Computed values

We ran HSE06 on α2-trititanium aluminide (under +5.4% shear between [11̄00] and [0001]) (remark: doubtful: the k-mesh, or the interpolation on it, may be too coarse) and found that its τ is 3.947 GPa.

We ran EAM (force field) on Co₄PdPt₃ (space group Cm) (under +2.25% shear between [100] and [010]) and found that its τ is 1.630 GPa.

We ran vdW-DF on Ba₂CuInO₃S (space group P4/nmm) (under +4.5% shear between [110] and [001]) and found that its τ is 1.823 GPa.